First-principles data

K2N2Cl (C2/m) / LDA / energy of formation: -1.24 eV per atom